Calculated properties

Li(C) in cubic diamond (C) (charge -1, spin 1, about Cs symmetry, nucleus: C with 4 C at 1.53 to 1.55 Å, 2.38 Å from the atom with the most spin, mean of 2 alike) was studied in PBEsol on HSE06 geometries, where its carbon-13 contact hyperfine coupling equals 11.8 MHz, its anisotropic ¹³C HFC A_aniso (A∥ = A_iso + 2A_aniso) equals 2.17 MHz and its Voronoi spin population of the atom equals 0.032 electrons.
The (Mg(Si)–Mg(Si)) defect complex in 4H-SiC (4H polytype, charge +1, spin 5/2, on the hexagonal site of Si and the quasi-cubic site of Si, about Cs symmetry, nucleus: C with 3 Si at 1.86 Å and 1 Mg at 2.13 Å, 3.48 Å from the atom with the most spin, mean of 2 alike) was studied in DD-PBE0 on HSE06 geometries, where its carbon-13 contact hyperfine coupling equals 6.85 MHz, its anisotropic ¹³C HFC A_aniso (A∥ = A_iso + 2A_aniso) equals 8.76 MHz and its Voronoi spin population of the atom equals 0.465 electrons.